According to PBEsol+DMFT, a Zr dopant on a Hf site in HfFe5 in F-43m (1-in-4 replacement) has a largest screened d-shell local moment in the paramagnetic phase of 2.338 Bohr magnetons and a largest unscreened (instantaneous) d-shell local moment of 2.658 Bohr magnetons. According to PBEsol+DMFT, a 2D sheet of CoPtSe4 in C2/m (2-layer) has a largest screened d-shell local moment in the paramagnetic phase of 0.145 Bohr magnetons, a largest unscreened (instantaneous) d-shell local moment of 1.341 Bohr magnetons and a mass enhancement m*/m of 1.114. According to PBEsol+DMFT, Ag3Ni3TeO8 in C2/m has a largest screened d-shell local moment in the paramagnetic phase of 1.825 Bohr magnetons and a largest unscreened (instantaneous) d-shell local moment of 1.879 Bohr magnetons. At the PBEsol+DMFT level, an Au dopant on a Co site (site 1 of 5) in Fe3Co5 in P3m1 (x_Au = 20%) shows a largest screened d-shell local moment in the paramagnetic phase of 2.229 Bohr magnetons and a largest unscreened (instantaneous) d-shell local moment of 2.604 Bohr magnetons. According to PBEsol+DMFT, pyroxene-type iron metagermanate(001) surface (5.0 Å thick layer) has a largest screened d-shell local moment in the paramagnetic phase of 3.865 Bohr magnetons and a largest unscreened (instantaneous) d-shell local moment of 3.884 Bohr magnetons. According to PBEsol+DMFT, paramontroseite vanadium dioxide in Pnma has a largest screened d-shell local moment in the paramagnetic phase of 0.700 Bohr magnetons and a largest unscreened (instantaneous) d-shell local moment of 1.584 Bohr magnetons. At the PBEsol+DMFT level, Ni6In2Sn3Sb in Pmm2 shows a largest screened d-shell local moment in the paramagnetic phase of 0.058 Bohr magnetons, a largest unscreened (instantaneous) d-shell local moment of 0.965 Bohr magnetons and a mass enhancement m*/m of 1.218. At the PBEsol+DMFT level, the (100) surface of Co3Pd in I4/mmm (5.4 Å film) shows a largest screened d-shell local moment in the paramagnetic phase of 1.877 Bohr magnetons and a largest unscreened (instantaneous) d-shell local moment of 1.963 Bohr magnetons. At the PBEsol+DMFT level, a Cd dopant on a Nb site in niobium monosulfide in P3m1 (1-in-18 replacement) shows a largest screened d-shell local moment in the paramagnetic phase of 0.131 Bohr magnetons and a largest unscreened (instantaneous) d-shell local moment of 1.728 Bohr magnetons. According to PBEsol+DMFT, MoCoGa in I4mm has a largest screened d-shell local moment in the paramagnetic phase of 0.312 Bohr magnetons, a largest unscreened (instantaneous) d-shell local moment of 1.762 Bohr magnetons and a mass enhancement m*/m of 1.510. According to PBEsol+DMFT, the neutral H interstitial in Ba3RuCu2O9 in P-3m1 (calculated in a cell of 30 atoms) has a largest screened d-shell local moment in the paramagnetic phase of 1.623 Bohr magnetons and a largest unscreened (instantaneous) d-shell local moment of 2.207 Bohr magnetons. At the PBEsol+DMFT level, Re substituting for Co in Mn2CoAl in F-43m (1 in 8) shows a largest screened d-shell local moment in the paramagnetic phase of 3.250 Bohr magnetons and a largest unscreened (instantaneous) d-shell local moment of 3.482 Bohr magnetons. According to PBEsol+DMFT, Hf2Ti2Cr3N7 in R3m has a largest screened d-shell local moment in the paramagnetic phase of 2.180 Bohr magnetons and a largest unscreened (instantaneous) d-shell local moment of 2.616 Bohr magnetons. At the PBEsol+DMFT level, CrCu8 in I4/mmm shows a largest screened d-shell local moment in the paramagnetic phase of 4.084 Bohr magnetons and a largest unscreened (instantaneous) d-shell local moment of 4.202 Bohr magnetons. According to PBEsol+DMFT, Mn substituting for Sc in Sc2CdSe4 in I41/amd (1 in 8) has a largest screened d-shell local moment in the paramagnetic phase of 4.195 Bohr magnetons and a largest unscreened (instantaneous) d-shell local moment of 4.293 Bohr magnetons. According to PBEsol+DMFT, a neutral Sr vacancy in SrFe2P4 in I4/mmm (28-atom cell) has a largest screened d-shell local moment in the paramagnetic phase of 0.242 Bohr magnetons and a largest unscreened (instantaneous) d-shell local moment of 1.674 Bohr magnetons. According to PBEsol+DMFT, an Ir dopant on a Fe site in B2 iron monoaluminide (1-in-16 replacement) has a largest screened d-shell local moment in the paramagnetic phase of 0.746 Bohr magnetons and a largest unscreened (instantaneous) d-shell local moment of 1.808 Bohr magnetons. At the PBEsol+DMFT level, a S dopant on a P site in Pd5CdP in P4/mmm (1-in-4 replacement) shows a largest screened d-shell local moment in the paramagnetic phase of 0.017 Bohr magnetons and a largest unscreened (instantaneous) d-shell local moment of 0.682 Bohr magnetons. According to PBEsol+DMFT, a Pd dopant on a Li site (3-fold site) in anticotunnite lithium oxide (x_Pd = 12.5%) has a largest screened d-shell local moment in the paramagnetic phase of 0.821 Bohr magnetons and a largest unscreened (instantaneous) d-shell local moment of 0.971 Bohr magnetons. According to PBEsol+DMFT, CrRh2(001) surface in I41/amd (16.9 Å thick layer) has a largest screened d-shell local moment in the paramagnetic phase of 3.722 Bohr magnetons and a largest unscreened (instantaneous) d-shell local moment of 3.937 Bohr magnetons. At the PBEsol+DMFT level, a Li dopant on a Mg site in Mg2Pd8Zn in Cmmm (1-in-6 replacement) shows a largest screened d-shell local moment in the paramagnetic phase of 0.070 Bohr magnetons and a largest unscreened (instantaneous) d-shell local moment of 0.558 Bohr magnetons. According to PBEsol+DMFT, Ni2InTaO6 in R3 has a largest screened d-shell local moment in the paramagnetic phase of 1.875 Bohr magnetons and a largest unscreened (instantaneous) d-shell local moment of 1.911 Bohr magnetons. According to PBEsol+DMFT, hollandite KCr4O8 has a largest screened d-shell local moment in the paramagnetic phase of 2.179 Bohr magnetons and a largest unscreened (instantaneous) d-shell local moment of 2.523 Bohr magnetons. At the PBEsol+DMFT level, Na4AuCoO5 in Cmcm shows a largest screened d-shell local moment in the paramagnetic phase of 3.668 Bohr magnetons and a largest unscreened (instantaneous) d-shell local moment of 3.706 Bohr magnetons.